Computed values

DFT-r2SCAN gives Co4Pd3 (I4/mmm) a theoretical energy band gap of 0.00 eV.